Q: What does r2SCAN+rVV10 give for LiCeF5 (space group I41/a)?
A: The shear modulus is 39 GPa and the Young's modulus is 98 GPa.

Q: What does r2SCAN give for ScMgMo (space group P4/nmm)?
A: The density is 4.50 g/cm³, the energy above competing phases is -3 meV/atom, the cohesive energy is 3.82 eV/atom and the states at Fermi level is 0.65 per eV per atom.

Task: estimate the MPB, on r2SCAN with the gap of HSE06 result for Ga3AlN4 (space group Pmn21).
Answer: least pitch of two waveguides at 532 nm 773 nm

Task: estimate the r2SCAN result for Sc5As4S (space group Immm).
Answer: bulk modulus 94 GPa

Task: estimate the r2SCAN result for a (100)-oriented surface of LaInO (space group P4/nmm).
Answer: work function 2.36 eV

Q: What does r2SCAN+U give for GaCrTeO6 (space group P42nm)?
A: The density is 6.12 g/cm³ and the energy above competing phases is 0 meV/atom.

Q: What does r2SCAN+rVV10 give for a (001)-oriented surface of K2Pd3Se4 (space group Fddd)?
A: The surface energy is 0.21 J/m2.

Q: What does r2SCAN give for K2ZrSe3 (space group Cmc21)?
A: The net magnetic moment is 0.00 μB/atom.

Task: estimate the r2SCAN result for ZnZrNb2O8 (space group P2).
Answer: shear modulus 55 GPa and Young's modulus 149 GPa

Q: What does r2SCAN give for TbFeB (space group Pnma)?
A: The density is 8.05 g/cm³, the energy above competing phases is 151 meV/atom and the states at Fermi level is 0.58 per eV per atom.

Task: estimate the DD-r2SCANH with spin-orbit coupling result for LaVO4 (space group P21/c).
Answer: excess of the least direct gap over the band gap by DD-r2SCANH 0.10 eV

Task: estimate the Boltzmann transport with scattering in proportion to the density of states (r2SCAN's bands fitted to HSE06's, with spin-orbit coupling) result for Sr4Cu2O7 (space group P21/c) (temperature: 600, bands: hse06, doping: 19).
Answer: Seebeck coefficient with 10¹⁹ electrons per cm³ at 600 K, with scattering in proportion to the density of states -498 μV/K and Seebeck coefficient with 10¹⁹ holes per cm³ at 600 K, with scattering in proportion to the density of states 464 μV/K

Q: What does r2SCAN give for ZnBe2S3 (space group Fdd2)?
A: The formation energy is -1.12 eV/atom.

Q: What does r2SCAN give for zinc blende ZnS?
A: The bulk modulus is 79 GPa.
Measurements on it find a bulk modulus of 76.6 GPa (β).

Task: estimate the r2SCAN result for a (112)-oriented surface of Co5B2P (space group I4/mcm).
Answer: work function 4.34 eV

Q: What does AMSET (r2SCAN's bands fitted to HSE06's, with spin-orbit coupling) give for Rb5AuI4 (space group I4/mmm) (temperature: 300, bands: hse06, carriers: holes, doping: 19)?
A: The mobility of holes at 300 K by AMSET is 0.79 cm²/(V s), the mobility of holes at 300 K by AMSET along the second-best axis is 1 cm²/(V s), the share of polar phonons in the pure crystal's scattering of holes at 300 K is 96 %, the rate at which polar phonons scatter holes in the pure crystal at 300 K is 736.2 per ps, the mobility with 10¹⁹ holes per cm³ at 300 K by AMSET is 1 cm²/(V s) and the conductivity with 10¹⁹ holes per cm³ at 300 K by AMSET is 2 S/cm.